Formula & Symmetry & Case & Method & Remark & Work function [eV] & experimental value \\
\hline
monoclinic AsNbS4 & Cm & 2D sheet, 1 layer & DFT-LDA & doubtful & 6.03 & - \\
rhombohedral AlSb & R-3m & 2D sheet, 2 layers & PBE+D3(BJ) & - & 4.08 & AlSb (zincblende, F-43m): work function = 4.86 eV \\